Calculated properties

thermal ALD of CuAl2 on Al-terminated θ-CuAl2(001) from [Cu(Me-amd)]2, then Al(CH3)2Cl, then H2 (doses: 10 Pa for 2 s then 100 Pa for 10 s then 100 Pa for 10 s, with 5 s purges, Me-amd: N,N'-dimethylacetamidinate) was studied in a mean-field microkinetic model on rev-vdW-DF2 (worse than guessing on published processes) (remark: this model missed its lab check; growth from the precursor alone may be false; the precursor already loosens a ligand as it lands; the model has no sink for the precursor's carbon, so any that stays limits growth; saturation is unsure, as dense layers rebuild the surface; no growth of CuAl2, with solid C favoured; that may be false, as this functional puts deposition too far uphill; not yet steady), where its net Cu growth per cycle (200 °C) equals 0.018 atoms/nm². Within a mean-field microkinetic model on rev-vdW-DF2 (worse than guessing on published processes), thermal ALD of Cu on Cu(111) from [Cu(Me-amd)]2, then O3 (doses: 10 Pa for 2 s then 100 Pa for 10 s, with 5 s purges, Me-amd: N,N'-dimethylacetamidinate) (remark: this model missed its lab check; the growth of metal is probably false, as such processes give oxides; the precursor already loosens a ligand as it lands; the model has no sink for the precursor's carbon, so any that stays limits growth; saturation is unsure, as dense layers rebuild the surface; unlimited, CVD-like growth from an endless supply of gas) is found to have a net Cu growth per cycle (300 °C) of 23000 atoms/nm².